Computed values

Formula	System	Method	Remark	Minimum Hf–O bond length [Å]	Longest Hf–O bond length [Å]	d(Hf–O_ads) [Å]
clean (-111) face of HfO2 in the monoclinic phase	surface Hf atom (bonded to 6 O, and to O of the adsorbate; 1.3 Å below the adsorbate-free surface's top heavy atom; one of 2 alike) beside intact adsorbed hexafluoroacetylacetone (enol), adsorbed at an areal density of 0.76/nm²	r2SCAN+rVV10	at best metastable, as a reacted form is lower	2.11	2.23	2.09